hexagonal SeV (P6_3/mmc, No. 194), at a temperature of 600 K by r2SCAN meta-GGA => median mean free path of heat-carrying phonons 11 nm, median v_g (heat carriers) 2.6 km/s, median lifetime of heat-carrying phonons 3.8 ps
monoclinic As3Be2PSi2 (C2, No. 5), at a temperature of 600 K by r2SCAN meta-GGA => median mean free path of heat-carrying phonons 250 nm, median v_g (heat carriers) 3.5 km/s, median lifetime of heat-carrying phonons 65 ps